HSE06@PBE gives BrPSi [C2] a calculated bandgap of 1.66 eV. When PbSe (Fm-3m) is measured, the band gap is 0.28 eV (cubic, direct). GW (G₀W₀@PBE) predicts that rock-salt PbSe [Fm-3m] has a calculated bandgap of 0.73 eV.